With GFN1-xTB (tight binding), we obtain for ZrGeSi4N8 in R3m, rhombohedral a minimum optical phonon frequency ω_min at the Γ point (imaginary modes negative) of 157.2 cm^-1. With SevenNet-0 (machine-learned potential), we obtain for ordered NbAs0.25P0.75 in C2, monoclinic a minimum optical phonon frequency ω_min at the Γ point (imaginary modes negative) of 92.52 cm^-1. With r2SCAN, we obtain for ordered Ta0.5Nb0.5C in P-6m2, hexagonal a minimum optical phonon frequency ω_min at the Γ point (imaginary modes negative) of 154.2 cm^-1. Calculations on B2 TiRu (-1.6% biaxial strain in the (110) plane) with r2SCAN yield a minimum optical phonon frequency ω_min at the Γ point (imaginary modes negative) of 228.7 cm^-1.